* acidic hydrolysis of [B(OH)F<sub>2</sub>-F]⁻ at the B-F bond by H<sub>3</sub>O⁺(aq), 1 M etchant, +3 explicit H2O, dissociative route: B3LYP-D4/C-PCM (remark: this method missed its lab check; rough, as its top isn't a saddle) Gibbs free energy rise ΔG (25 °C, between the two barrier-defining points of ωB97M-V) 65.2 kJ mol⁻¹
* thermal ALD process for MoSi<sub>2</sub> with MoO<sub>2</sub>Br<sub>2</sub> as the first precursor and Si<sub>2</sub>H<sub>6</sub> as the second reactant on Si-terminated tetragonal MoSi<sub>2</sub>(112), doses: 10 Pa for 2 s then 100 Pa for 10 s, with 5 s purges: a mean-field microkinetic model on rev-vdW-DF2 (worse than guessing on published processes) (remark: this model missed its lab check; some by-products' volatility is assumed; saturation is unsure, as dense layers rebuild the surface; no growth of MoSi2, with solid SiO2 favoured; that may be false, as this functional puts deposition too far uphill; not yet steady) net per-cycle Mo growth at 100 °C 0.00 atoms/nm², net per-cycle Si growth at 100 °C 0.00 atoms/nm²
* amorphous Al2O3 with 7.2 OH per nm², carrying the product of MoF6 → MoF5* + F* (with one of the surface's O pulled off it and onto the Mo in the product's settled form, so that the unit has no bond to the surface), H2 adsorbed, supercell area of 1.11 nm²: r²SCAN+rVV10 (remark: one patch of a glass that a learned potential made; the precursor's own reaction is doubtful; the slab has a lower form) adsorption-induced dipole moment per cell, positive if its positive end points away from the surface 0.04 e Å, shift in the adsorption energy due to zero-point vibrations 0.08 eV, adsorption entropy ΔS<sub>ads</sub> at 250 °C and 1 bar, harmonic approximation -87 J/(mol K)
* clean TiN(100) surface, surface Ti atom (bonded to 5 N, and to O of the adsorbate; 0.1 Å below the adsorbate-free surface's top heavy atom) beside intact adsorbed H2O2, at a coverage of 0.86/nm²: PBEsol ΔSCF on r²SCAN+rVV10 geometries (remark: its lab check passed, but had no case like this; its calibration, in a metal, may not carry over; at best metastable, as a reacted form is lower) Ti 2p3/2 BE (vs. E<sub>F</sub>, one-point calibration to experiment) 454.84 eV
* a-InGaZnO<sub>4</sub> (cooling rate 270 K/ps), O atom (bonded to 2 In and 1 Ga; 2.42 Å from the defect) at interstitial H (charge -1; as H on metal; nearest metals In at 1.9 Å, In at 1.9 Å, Zn at 2.9 Å, Ga at 3.1 Å and Zn at 3.7 Å): HSE06 on r²SCAN geometries (remark: such values missed their lab check; a learned potential made the glass; usually not the lowest form at this charge) C_Q (e²qQ/h) of ¹⁷O 4.98 MHz
* the gas-phase dissociative ionization e⁻ + SiF3(NiPr2) → SiF3 + NiPr2⁺ (rearranged) + 2 e⁻: ωB97M-V//ωB97X-D3(BJ) (remark: not checked against measurements) thermochemical reaction threshold ΔE(0 K) 9.68 eV
* cell of 16 MgO formula units in the NaCl structure with 2 Be substituting for Mg, (001) layer, ε<sub>biaxial</sub> = +1%, one quasi-random configuration, SG P1, pseudocubic setting with a ≤ b: PBEsol (remark: the same calculation in r2SCAN+rVV10 missed its lab check; r2SCAN+rVV10 missed a lab check of how strain shifts anatase's soft mode) frequency of the a-polarised soft phonon 385 1/cm, soft-mode frequency along the b axis 374 1/cm, ω<sub>soft</sub> (E ∥ c) 450 1/cm, soft-mode fraction of the ionic dielectric tensor component ε<sub>ion</sub>,aa 0.12, fraction of the b-axis ionic permittivity due to the soft mode 0.25, soft-mode fraction of the ionic dielectric tensor component ε<sub>ion</sub>,cc 0.09
* the gas-phase dissociative electron attachment e⁻ + GeOCl2 → GeCl2⁻ + O: ωB97M-V//ωB97X-D3(BJ) (remark: not checked against measurements) thermochemical reaction threshold ΔE(0 K) 1.73 eV
* Ge-Si bond-breaking step in wet etching of SiGe (modeled by the GeH(SiH<sub>3</sub>)<sub>2</sub>-SiH<sub>3</sub> cluster) by liquid water, extra explicit H2O: 3, medium: pure water, mechanism: direct with no adduct: ωB97M-V/SMD//B3LYP-D4 (remark: this method missed its lab check; ωB97M-V's barriers for Ge and SiGe are far above those from measured etch rates) gas-phase electronic contribution to ΔG‡ at 25 °C 225.0 kJ mol⁻¹, continuum solvation contribution to the Gibbs energy of activation at 25 °C -59.2 kJ mol⁻¹, zero-point vibrational energy (ZPVE) contribution to the Gibbs energy of activation at 25 °C -8.5 kJ mol⁻¹, finite-temperature enthalpy correction to the Gibbs free energy barrier (without ZPVE) at 25 °C -1.5 kJ mol⁻¹, entropy term (-TΔS) of the free energy barrier at 25 °C 45.2 kJ mol⁻¹
* SiBr<sub>2</sub>I<sub>2</sub>* dissociation into SiBrI<sub>2</sub>* and Br* on the Si-terminated C49-TiSi<sub>2</sub>(021) surface (a < c < b): rev-vdW-DF2 (remark: this method missed its lab check; the path may rise further; only an estimate, as no saddle converged; the top lies below the separated reactants or products) transition-state energy relative to the adsorbed reactant -0.09 eV, transition-state energy relative to the gas-phase reactant -0.66 eV
* gas-phase dissociation BH(OMe)2 → BH(OMe) + OCH3: B2GP-PLYP-D3(BJ)//ωB97X-D3(BJ) (remark: not checked against measurements) bond dissociation energy at 0 K 5.78 eV
* hexagonal GaN, P<sub>Ga</sub> defect, atoms exchanged with reservoirs of the pure elements: HSE06 (remark: not checked against measurements) E<sub>form</sub> (E<sub>F</sub> at midgap) 0.14 eV, most stable charge state with the Fermi level at midgap 2 e, E<sub>f</sub>(q = +2, E<sub>F</sub> = E<sub>VBM</sub>) -3.08 eV
* TaSi<sub>2</sub> (P6<sub>2</sub>22, No. 180), interstitial Ru (Ru<sub>i</sub>) diffusion: PBEsol on r²SCAN geometries (remark: not checked against measurements) migration energy along [100] 2.00 eV, E<sub>m</sub> (3D) 2.15 eV, solution energy at the highest saddle point, relative to bulk Ru 4.85 eV
* the reaction Si3H8* + F* → SiH3SiH2SiH2* + HF* on Si-terminated NbSi2(10-12): optB88-vdW//rev-vdW-DF2 (remark: not checked against measurements) reaction energy with each species adsorbed separately 0.62 eV
* β-Si3N4(0001) with 6.0 NH2 and 6.0 NH per nm², etch step (*N)SnF3 + HCl(g) → *NH + SnClF3(g) (HCl breaking the last Sn-N back bond; once the site has reacted with 2 HF; Sn in place of the reacting Si atom; the site also has a dative bond to *NH; the site also has a dative bond to *NH2), 1.50 nm² cell: HSE06-D3(BJ)//r²SCAN+rVV10 theoretical electronic band gap of the thin slab prior to the step, with surface states included 4.84 eV, highest occupied level of the slab relative to the vacuum level before reaction -5.92 eV, LUMO level of the slab before the etch step (E<sub>vac</sub> = 0) -1.08 eV, theoretical band gap E<sub>g</sub> of the thin slab after reaction (surface states included, any gas-phase product removed) 4.16 eV, E<sub>HOMO</sub> − E<sub>vac</sub> of the slab (after the step, any gaseous product desorbed) -4.89 eV, vacuum-aligned lowest unoccupied level of the product slab, free of gaseous products -0.72 eV
* dissociative electron ionisation of an isolated GaFI<sub>2</sub> molecule into GaI<sub>2</sub>⁺, atomic fluorine and 2 outgoing electrons: ωB97M-V//ωB97X-D3(BJ) (remark: not checked against measurements) thermochemical reaction threshold ΔE(0 K) 12.44 eV
* free pair of neutral hydrogen and carbon atoms, most stable electronic state found within the spin-unrestricted approach: scalar-relativistic r²SCAN difference between the numbers of majority- and minority-spin electrons at 0.25 Å 3, difference between the numbers of majority- and minority-spin electrons at 0.3 Å 3, difference between the numbers of majority- and minority-spin electrons at 0.35 Å 3, difference between the numbers of majority- and minority-spin electrons at 0.4 Å 3, difference between the numbers of majority- and minority-spin electrons at 0.45 Å 3, difference between the numbers of majority- and minority-spin electrons at 0.5 Å 3
* the aqueous cleavage of the Sb-O bond of Sb(OH)2-OSb(OH)2 (a cluster model of the native oxide of a III-V compound of Sb) by HCl, 3 further explicit waters, etchant at 1 mol/L, its parts already together, associative path: ωB97M-V/SMD//B3LYP-D4 (remark: this method missed its lab check; the change with temperature is unreliable) Gibbs free energy barrier at 80 °C (largest rise from the reactants or any preceding minimum, including off-path minima) 29.1 kJ mol⁻¹, log10 of the Eyring rate constant per bond (s⁻¹) at 80 °C and 1 M preassociated etchant 8.6
* coplanar Se vacancy pair on neighbouring sites in free-standing 1T-PtSe<sub>2</sub> monolayer: rev-vdW-DF2 (remark: depends on the cell's size; not checked against measurements) energy of formation when neutral, from solid selenium 3.73 eV, neutral defect formation energy (Pt-rich) 2.85 eV, neutral defect formation energy (Se-rich) 3.73 eV
* gas-phase reaction In(OiPr)3 + NH3 → In(NH2)(OiPr)2 + iPrOH: r²SCAN-D4//PBE0-D3(BJ) (remark: not checked against measurements; the saddle lies below the separated products; the reactants first form a complex; the barrier from the reactants' complex may be much higher) one-step activation enthalpy at 298 K relative to the separated reactants -42.2 kJ mol⁻¹
* an adlayer of atomic F on Co/Si-terminated CoSi2(110), 1.21 nm² cell: rev-vdW-DF2 (remark: lies above a mixture of thinner and denser layers in rev-vdW-DF2) electron work function at a surface coverage of 4.9 nm⁻² 5.92 eV, adsorbate Bader charge, averaged over the adlayer, at 4.9 adsorbates/nm² -0.85 e
* the gas-phase dissociation C2HF → C2F + H, parent molecule: fluoroacetylene: PBE0-D3(BJ)//ωB97X-D3(BJ) (remark: not checked against measurements) bond dissociation energy at 0 K 5.60 eV
* the aqueous cleavage of the Si-O bond of Si(CH3)3-OSi(OH)3 (a cluster model of a silylated oxide or low-k film) by H2F3⁻, 3 further explicit waters, etchant at 1 mol/L, direct path with no adduct: ωB97M-V/C-PCM//B3LYP-D4 (remark: this method missed its lab check; the change with temperature is unreliable) common logarithm of the transition-state theory (TST) rate per bond per second in 1 molar etchant at 80 °C -1.6
* non-crystalline Ta<sub>2</sub>O<sub>5</sub> with 4.7 surface OH groups per square nanometer, reaction O-H* + Ru(tmm)(CO)3 → O-Ru(CO)3(tmm·H)* (Ru(tmm)(CO)3 = tricarbonyl(trimethylenemethane)ruthenium), supercell area of 1.27 nm²: rev-vdW-DF2//r²SCAN+rVV10 (remark: r2SCAN+rVV10 missed its lab check on barriers; a lower path may exist; one patch of a glass that a learned potential made; the slab has a lower form) activation barrier from the adsorbed state 1.08 eV, TS energy relative to separated reactants 0.33 eV
* the reaction CH3CH2C(O)CCHC* + O* → CH3CHC(O)CCHC* + OH* on Mo(110): harmonic transition-state theory on optB88-vdW//rev-vdW-DF2 (remark: the same calculation in rev-vdW-DF2 missed its lab check on barriers) lg(k<sub>f</sub>/s⁻¹) at 200 °C, site-normalised, unit coverages -0.5, lg(k<sub>f</sub>/s⁻¹) at 300 °C, site-normalised, unit coverages 1.7, lg(k<sub>f</sub>/s⁻¹) at 400 °C, site-normalised, unit coverages 3.4, log10 of the reverse rate constant in s⁻¹ at 300 °C, per site at unit coverages 10.3
* single adsorbed Rh atom on Rh(111) surface-alloyed with Ag to 25% of the top layer: r²SCAN+rVV10 (remark: this method missed its lab check on metal adatoms; functionals disagree on its spin; the slab's magnetism may be an artefact; the added element's arrangement is assumed) E<sub>ads</sub> (vs. isolated atom, negative = bound) -4.339 eV
* Si-terminated tetragonal WSi<sub>2</sub>(112) surface with one Si atom at 2.5 Å depth replaced by N, optimized geometry has N off its nominal site: rev-vdW-DF2 (remark: metastable, as a structure with a displaced host atom lies lower) z(N) − z(top atoms of clean surface) -1.19 angstrom, off-centre displacement of the nitrogen atom 2.12 angstrom, N–Si nearest-neighbour distance 1.82 angstrom, N–W nearest-neighbour distance 2.15 angstrom, N Bader charge -2.05 e, maximum atomic displacement d<sub>max</sub> in the host 0.92 angstrom
* otherwise H-terminated 4H-SiC(000-1) with bilayer steps, reaction CH3Cl(g) → CH3* + Cl* (dissociative adsorption; CH3 goes to the Si atom and Cl to the C atom) at an atom of a step's edge and the lower terrace's nearest (bare Si and bare C), surface supercell of 2.62 nm²: transition-state theory on RPBE//r²SCAN+rVV10 (remark: r2SCAN+rVV10 missed its lab check on barriers; a lower path may exist) log₁₀ of the rate of crossing the barrier from the gas, per free site, in s⁻¹, at p = 1 Torr and T = 1100 °C -0.3, log₁₀ of the rate of crossing the barrier from the gas, per free site, in s⁻¹, at p = 1 Torr and T = 1350 °C 0.2, log₁₀ of the rate of crossing the barrier from the gas, per free site, in s⁻¹, at p = 1 Torr and T = 1600 °C 0.5
* NiSi(111) slab with one O atom substituted at the Ni site 1.7 Å below its Ni/Si-terminated surface, axis convention b < a < c, O relaxes away from the substitutional site: r²SCAN+rVV10 on rescaled rev-vdW-DF2 geometries (remark: the same calculation in rev-vdW-DF2 missed its lab check on pure metals; metastable, as the impurity lies lower away from the site) substitutional incorporation energy of O from H<sub>2</sub>O gas, with H<sub>2</sub> released and the displaced Ni placed in ferromagnetic solid Ni 0.95 eV
* second transition state in the aqueous cleavage of the Si-Si bond of SiH(GeH3)2-SiH3 (a cluster model of SiGe) by OH⁻, 3 further explicit waters, etchant at 1 mol/L, associative path; at this point: Si-Si breaks: ωB97M-V/SMD//B3LYP-D4 Wiberg bond index of the Si–Si bond to the leaving group 0.33, IAO charge on the central Si atom 0.63 e, intrinsic atomic orbital (IAO) charge of the departing silicon -0.16 e
* amorphous phase of In-Ga-Zn-O with 4:2:3 cation stoichiometry, O atom (neighbours Ga at 1.81 Å (which has 4 O), Zn at 1.90 Å (4 O), Zn at 1.91 Å (4 O); 3.33 Å from the defect) at an O vacancy holding one H (charge +1; as H on metal; the missing O was bonded to 3 In and 1 Zn; nearest metals In at 1.9 Å, Zn at 2.0 Å, In at 2.5 Å, In at 3.1 Å and Zn at 3.5 Å): LAK ΔSCF on r²SCAN geometries (remark: not checked against measurements; a learned potential made the glass; without the cell's charged background, about 0.2 eV higher per unit of positive charge) O 1s binding energy relative to the average for oxygen in the defect-free film -0.06 eV
* low quartz (SiO<sub>2</sub>), Sc<sub>Si</sub> defect, total magnetic moment 2 μB for q = +1 and 1 μB for q = 0, metastable configuration at q = +1: r2SCAN (remark: the same atoms are lower as another defect; one charge would lose its carrier to a band; such barriers missed their lab check, and real ones can be far lower) ΔE<sub>b</sub> for hole capture, q = 0 (classical, from potential energy curves along the configuration coordinate) 0.19 eV